amorphous ternary oxide containing gallium and zinc in a mole ratio of 5 to 1, O atom (bonded to 2 Ga and 1 Zn; 3.11 Å from the defect) at an O vacancy (charge +2; the missing O was bonded to 3 Ga; nearest metals Ga at 1.8 Å, Ga at 1.9 Å, Ga at 2.6 Å, Ga at 3.2 Å and Ga at 3.3 Å) by DFT (r2SCAN) (remark: such values missed their lab check; a learned potential made the glass; includes a lasting rearrangement of the glass) => ¹⁷O C_Q 5.15 MHz, electric field gradient asymmetry parameter 0.79
zinc-blende ZnSe, titanium incorporated on the zinc sublattice, net magnetization 0 μB (q = +2), 1 μB (q = +1) by DD-r2SCAN => E(2+/+) - E_VBM 0.46 eV, E_CBM - E(2+/+) 2.35 eV
the aqueous cleavage of the Si-O bond of Si(CH2Cl)(CH3)2-OSiH3 (a cluster model of a silylated oxide or low-k film) by H3PO4, 3 further explicit waters, etchant at 1 mol/L, direct path with no adduct by ωB97M-V/SMD//B3LYP-D4 (remark: this method missed its lab check) => ΔG(separated reactants → reactant complex) at 25 °C 31.4 kJ mol⁻¹, ΔG‡ relative to separated reactants (Si-O forming, Si-O breaking, 3 H transfers, 25 °C) 103.0 kJ mol⁻¹, Gibbs free energy of the product complex relative to the separated reactants at 25 °C 20.2 kJ mol⁻¹
amorphous ternary oxide containing gallium and zinc in a mole ratio of 1 to 1, O atom (bonded to 3 Zn; 2.51 Å from the defect) at an O vacancy holding one H (charge -1; as H on metal; the missing O was bonded to 2 Ga and 1 Zn; nearest metals Ga at 1.7 Å, Ga at 2.0 Å, Zn at 2.2 Å, Ga at 3.6 Å and Ga at 3.6 Å) by HSE06 on r2SCAN geometries (remark: such values missed their lab check; a learned potential made the glass; metals trap two of the electrons) => ¹⁷O C_Q 3.70 MHz
monoclinic ordered Ga0.125Al0.875N (space group Cm, No. 8), calcium incorporated on the aluminum sublattice, ordered compound, not a random alloy, Wyckoff site 2a, 4 × N at d_avg = 1.90 Å by r2SCAN with HSE06 band edges (remark: a further charge may be stable; this method missed its lab check) => maximum stable charge state 0.00 e, lowest stable charge state q -1 e
a single Hf adatom at an A step (with a square microfacet) of Co(0001) by transition-state theory on r2SCAN+rVV10 with RPBE's prefactor (remark: this method missed its lab check on barriers; the prefactor is assumed, and may be tenfold off) => single-path rate of adatom descent at the step via atomic exchange at 25 °C 2.4e+08 s⁻¹, single-path rate of adatom descent at the step via atomic exchange at 100 °C 1.4e+09 s⁻¹, single-path rate of adatom descent at the step via atomic exchange at 250 °C 1e+10 s⁻¹, single-path rate of adatom descent at the step via atomic exchange at 400 °C 3.1e+10 s⁻¹
tetragonal zinc orthostannate (space group P4_122, No. 91), interstitial nickel atom by DFT (r2SCAN) (remark: this charge state isn't settled) => shortest Ni–O bond length, q = +3 1.92 angstrom, shortest Ni–O bond length, q = +2 2.05 angstrom, shortest Ni–O bond length, q = +1 1.86 angstrom
(110) surface of MgF2, reaction Mg* + F* + Htfac(g) → Mg(tfac)* + HF(g) (tfac = trifluoroacetylacetonate) at a top Mg atom (originally bonded to 5 F), lateral cell area of 1.58 nm² by ωB97M-V//r2SCAN+rVV10 (remark: not checked against measurements) => energy of reaction for ligand uptake -0.64 eV
manganese-doped silicon (Fd-3m) with a substitutional dopant concentration of 3.9×10²⁰ cm⁻³ (0.781 at.%), neutral dopants in a periodic supercell, undoped r2SCAN lattice parameters, without SOC by TASK on r2SCAN geometries (remark: not checked against measurements; its carriers are neither clearly free nor bound) => total magnetic moment per dopant 3 μ_B, magnetic moment of the manganese atom 3.78 μ_B, magnetic moment on the neighbours of Mn -0.42 μ_B
6-layer MoS2 in AbA BcB CaC BcB CaC AbA stacking, stacking notation starts at the bottom, capitals mark anions by DFT (LDA) (remark: not checked against measurements) => a (fixed at the monolayer value) 3.120 angstrom, out-of-plane potential difference (top minus bottom, in vacuum) -251.8 mV, out-of-plane 2D polarization (positive upward) -2.229 pC/m
cubic nickel disilicide (space group Fm-3m, No. 225), zinc diffusion via vacancies, Si-site substitutional–vacancy pair, vacancy also on the Si site by DFT (r2SCAN) (remark: not checked against measurements) => binding energy of the solute–vacancy pair (positive values mean binding) -0.13 eV
gas-phase oxidative addition of Si2H6 to IrH(PF3)3 to form IrH(SiH3)2(PF3)3 by ωB97X-D3(BJ) => q_Hirshfeld(Ir) in the first reactant -0.23 e, reactive silicon–silicon bond length in the second reactant 2.33 angstrom, bond order (Mayer) of the second reactant's Si-Si bond involved in the reaction 0.95, q_Hirshfeld(Si) at the reaction site in reactant 2 0.2 e
aqueous scission of the silicon–nitrogen bond in Si(CH3)2(NH2)-NHSiH3 (a molecular model for SiCN) by H3PO4 in the presence of H3O⁺, reactants plus 3 explicit H2O, preformed etchant complex conc. 1 M, associative mechanism, alt. to lowest path found by r2SCAN-D4/SMD//B3LYP-D4 (remark: this method missed its lab check; rough, as a constrained structure stands in for a saddle; ωB97M-V's Si-N barriers are far below those from measured etch rates) => effective activation Gibbs energy at 25 °C (maximum rise above the lowest preceding minimum, reactants included) 38.7 kJ mol⁻¹
the reaction HCOOH* → HCOO* + H* on Ru(10-15) precovered with 8.9 O per nm², 1.35 nm² cell by rev-vdW-DF2 (remark: this method missed its lab check on clean surfaces' barriers; the layer rearranges into a higher form than its reference, and a lower one may exist; the search may have missed a lower arrangement of the layer; any barrier to entering the layer is left out) => transition-state energy referenced to the vapour-phase reactant -0.05 eV
diamond cubic Si (space group Fd-3m), Sn on Si's site next to Zn on Si's site, net spin 0 μB at charge 0 and 1 μB at charge -1 by hybrid DFT (HSE06) (remark: such values missed their lab check) => E_rel (q = 0, from the q = -1 geometry) 0.10 eV, Huang–Rhys factor on the q = 0 potential energy surface, starting from the q = -1 structure 4.9, effective phonon energy ħΩ in charge state 0, along the 0/-1 configuration coordinate 21 meV, E_rel (q = -1, from the q = 0 geometry) 0.12 eV, Huang–Rhys factor on the q = -1 potential energy surface, starting from the q = 0 structure 5.0, effective phonon energy ħΩ in charge state -1, along the 0/-1 configuration coordinate 23 meV
Ga7AlAs8 (space group F-43m), Mn on Al's site, an ordered alloy by hybrid DFT (HSE06) => shortest Mn–As bond length, q = 0 2.49 angstrom, magnitude of the Mn displacement from its lattice site for defect charge 0 0.03 angstrom, shortest Mn–As bond length, q = -1 2.50 angstrom, magnitude of the Mn displacement from its lattice site for defect charge -1 0.02 angstrom
surface reaction CH2CH_ads → CH2C_ads + H_ads on single-crystal Rh(100) by RPBE//rev-vdW-DF2 (remark: not checked against measurements) => reaction energy at infinite separation of the adsorbed species -0.36 eV
gas-phase dissociative ionization e⁻ + Se(NH2)(OtBu) → Se(OtBu) + NH2⁺ + 2 e⁻ by PBE0-D3(BJ)//ωB97X-D3(BJ) (remark: not checked against measurements) => Eth (thermochemical, 0 K) 13.61 eV
germanium-I, complex formed by the vacancy and an interstitial hydrogen atom, at the measured lattice, charge 0, spin 1/2, about Cs symmetry, nucleus: Ge with 4 Ge at 2.45 to 2.48 Å, 2.48 Å from the atom with the most spin, mean of 2 alike by hybrid DFT (HSE06) (remark: probably depends on the cell's size; sensitive to the k-mesh; rough, as it's sensitive to the k-mesh; the isotropic part lacks core polarization) => ⁷³Ge principal hyperfine coupling constant of smallest magnitude -3.21 MHz, intermediate-magnitude principal value of the ⁷³Ge hyperfine tensor -4.06 MHz, largest-magnitude principal value of the ⁷³Ge hyperfine tensor -10.9 MHz
α-quartz SiO2(10-10) surface with 7.6 vicinal Si-OH groups per nm², etch step (*O)SiF3 + HF(g) → *OH + SiF4(g) (HF breaking the last Si-O back bond; once the site has reacted with 2 HF), periodic slab with a lateral area of 1.31 nm² by rev-vdW-DF2//r2SCAN+rVV10 (remark: not checked against measurements) => E_ads of the reactant (negative if bound) -0.57 eV, reaction energy from separated reactants to separated products -0.30 eV, energy of reaction from infinitely separated reactants to surface-bound products prior to desorption -0.52 eV, desorption energy of the gas-phase product 0.23 eV
trigonal Ni2Al3 (space group P-3m1, No. 164), V_Ni–He complex, He coordinated by 8 Al and 5 Ni, vacancy formation energy included, He referenced to He gas and removed Ni to elemental Ni by r2SCAN+rVV10 on rescaled r2SCAN geometries (remark: not checked against measurements; a site further from the vacancy may bind it more) => solution energy E_sol excluding zero-point energy 3.83 eV, solution energy including r2SCAN zero-point energy 3.93 eV
aqueous [La(C3H2O4)(OH)(H2O)6] complex, dodecahedral, singlet, ligand bound by 1 carboxyl O; ligand, in any protonation state: malonate by B3LYP-D4/C-PCM with 12 explicit outer waters => average La–O bond distance for coordinated carboxy groups 2.556 angstrom, average La–OH bond length 2.460 angstrom, mean La–O(H2O) bond length 2.671 angstrom, number of H-bonds donated to outer-shell waters 8, number of HOH···solute hydrogen bonds from the outer waters 8
reaction Mo((CH3)3CN)2* → Mo((CH3)3CN)* + (CH3)3CN* on Mo/Si-terminated tetragonal MoSi2(110) by RPBE//rev-vdW-DF2 => energy barrier for the surface reaction from the adsorbed initial state 1.62 eV
amorphous-phase Y2Si2O7, one H2O molecule, transition state with closest guest–host pair H···O at 1.55 Å, in one cell's bottleneck centred 1.05 Å from the nearest atom of the glass without the guest by r2SCAN+rVV10 (remark: a learned potential made the glass; bonds of the glass change; for the intact gas, which may also react with the glass; what the saddle joins is unconfirmed; the barrier is only a lower bound for its path; a lower path may be missing) => Bader charge q_mol of the molecule -0.03 e, longest molecular bond length 1.002 angstrom, largest atomic displacement u_max (glass atoms only) 1.46 angstrom, strain energy of the glass network 2.33 eV